Simulation summary

crystal & symmetry & case & functional & remark & result \\
\hline
In2AlGaMg2O8 & Pm & +3% uniaxial strain along [001] & HSE06@PBE & - & calculated band gap Eg 3.58 eV \\
platinum zinc germanide Pt3Zn3Ge2 & Pm & -1.6% equibiaxial strain in (001) & GGA-PBEsol & - & d_max from Ge to its first coordination shell 2.698 Å; (001) out-of-plane strain 2.867 % \\
YSc6AlN8 & Pmm2 & +1.5% shear strain between [001] and [100] & GGA-PBE & doubtful: the gap is so narrow that the bands may be crossed or inverted & calculated band gap Eg 0.12 eV \\
WHfSe2Te2 & P-6m2 & - & PBE+D3(BJ) & - & V/N 22.8 Å3/atom \\
CuP2VSe6 & C2 & - & DFT-LDA & - & magnetic moment 0.20 Bohr magnetons per atom \\
Co2OS & P-4m2 & FM ordering & PBE+D2 & - & D(E) averaged from about 0.4 eV below to about 0.4 eV above EF 1.059 states/eV per atom; spin polarization around the Fermi energy -64.42 %; highest spin moment of any atom 0.843 μB \\
SnGeS4 & P3m1 & - & PBE+D3(BJ) & - & V/N 20.9 Å3/atom \\
barium titanium lead oxide Ba2TiPbO6 & Fm-3m & - & revPBE & - & electron effective mass 0.34 m0 \\
rubidium yttrium chromium oxide RbYCr2O6 & P4/mmm & FM ordering & GGA-PBE & - & D(E) averaged from about 0.4 eV below to about 0.4 eV above EF 0.381 states/eV per atom; spin polarization around the Fermi energy 97.98 %; highest spin moment of any atom 1.604 μB \\
B3 AlP & - & +3.6% strain along the [110] axis, no transverse cell relaxation & r²SCAN & - & lowest optical phonon frequency at Γ (imaginary shown as negative) 412.2 1/cm \\
La2Si2O7 & Fd-3m & - & GGA-PBE & without LO-TO splitting & highest-frequency Γ mode without LO–TO splitting 651 1/cm \\
ordered Mg0.5Zn0.5Te & P-4m2 & +1.6% equibiaxial strain in (110) & HSE06@PBE & - & calculated band gap Eg 2.13 eV \\